DFT results

Cd2SF2 in P-3m1, #164, (0001) face
functional: r2SCAN+rVV10
surface energy: 0.68 J/m²

Et3SnNMe2 at 300 °C
functional: our DFT code (PBE-D3)
saddle energy on oxide: -0.70 eV
reaction energy on oxide: -0.70 eV
log10 of the selectivity for oxide: 6.88
log10 of the exposure that coats the hole, in Pa·s: 1.55

Mg5Ni3Si4 in Pm, #6, (100) face
functional: PET-MAD
transition-state energy for splitting H2 by a learned potential, which relaxed the structures: 0.69 eV
energy of H2's fragments side by side by a learned potential, which relaxed the structures: -0.52 eV

K2NiP in Cmcm
functional: DFT-r2SCAN
energy of formation: -0.34 eV per atom

geikielite (magnesium titanate), (10-14) face
functional: band alignment in G0W0 (on r2SCAN's bands)
ionisation energy by G0W0: 8.78 eV
electron affinity by G0W0 at the most stable face: 2.84 eV

SiO2: α-quartz with 1 N and 3 O added, in charge state −1, structure 547f83
functional: our DFT code (PBEsol)
energy from the start: -7.80 eV

HfCu4In in R-3m, #166
functional: DFT-r2SCAN
net moment: 0.00 μB per atom

PbHfF8 in Cmmm, #65
functional: r2SCAN+rVV10
density: 6.63 g/cm³
energy above competing phases: 90 meV/atom
cohesive energy: 4.71 eV/atom

CuInTe2 in I-42d, (110) surface, against: TiO2
functional: band alignment (HSE06, as a correction to r2SCAN+rVV10)
barrier for electrons from rutile TiO2 by HSE06: 0.80 eV
barrier for holes from rutile TiO2 by HSE06: -3.17 eV
limiting barrier from rutile TiO2 by HSE06: -3.17 eV

sodium hydroxide (NaOH) in Pbcm, #57
functional: DFT-r2SCAN
density: 2.34 g/cm³
energy above competing phases: -135 meV/atom
cohesive energy: 3.52 eV/atom
measured: NaOH (Cmcm): density = 2.03 g/cm³, cohesive energy = 999.75 kJ/mol (enthalpy of atomisation at 298 K)

rhodium vanadate (RhVO4) in Cmcm, #63
functional: DFT-r2SCAN
density: 5.02 g/cm³
cohesive energy: 5.44 eV/atom

BaAg4S3 in R-3m, #166
functional: r2SCAN+rVV10
volume: 22.1 Å³ per atom

Li2CeAs2 in P-3m1, #164
functional: r2SCAN+rVV10
energy of formation: -1.12 eV per atom

gold (Au)
functional: DFT-PBE
net moment: 0.00 μB per atom

Si, doped with 10^20.04 cm⁻³ Ga, grown at 850 °C
functional: VASP (PBEsol with hybrid band edges)
log10 of the holes per cm³: 20.04
acceptor level: 0.0431 eV
log10 of the compensating charge per cm³: 17.11
supersaturation: 0.318 eV

Sc2NF3 in Pn-3m, #224
functional: DFT-r2SCAN
energy of formation: -3.21 eV per atom

ThTeClF in P2_1/m, #11
functional: r2SCAN+D4
volume: 24.3 Å³ per atom

Sr2NiCoO6 in P-3m1, #164
functional: r2SCAN+U
net moment: 0.00 μB per atom

Au2ZrCl6 in I4/m, #87, (001) face
functional: r2SCAN+rVV10
ionization potential: 7.32 eV

CrB-type nickel monoboride
functional: DFT-PBE
density: 7.13 g/cm³
energy above competing phases: 4 meV/atom
cohesive energy: 5.75 eV/atom
states at Fermi level: 0.29 per eV per atom
measured: density = 7.195 g/cm³ (X-ray)

SrCoN in P4_2/mmc, #131
functional: r2SCAN+rVV10
energy of formation: -0.62 eV per atom

OV⁰ in 3C-SiC at (0, 0, −1)% strain
functional: r2SCAN with broken-symmetry determinants
zero-spin state above the triplet: 0.19 eV

BaLaMnH6 in F-43m, #216
functional: DFT-HSE06
calculated band gap: 1.70 eV

LuYO2S in P3m1, #156
functional: DFT-r2SCAN
calculated band gap: 3.45 eV